Calculations on Sr2Ni3P3 in Immm with DFT-r2SCAN yield an unscreened Drude plasma energy of 3.08 eV, a lowest bare plasma energy over all polarisations of 2.00 eV, a lowest bulk plasmon energy of 15.82 eV, a solar absorptance α_s (opaque) of 51 %, a VLT (10 nm film) of 36 % and a hyperbolic window width of 0.00 eV. With DFT-r2SCAN, we obtain for Sc4ZnN3 in No. 194 a VLT (10 nm film) of 63 %, a hyperbolic window width of 0.00 eV and an interband ε_2 averaged over 800–2500 nm of 21.